First-principles data

## CdAlSbSe (R3m)
PET-OMAD-S (machine-learned potential) results
ΔE<sub>f</sub>: -0.4 eV atom⁻¹

## monoclinic CdHg<sub>4</sub>SeS<sub>2</sub>Te<sub>2</sub> (Cm)
r²SCAN results
theoretical VBM–CBM gap: 0.0 eV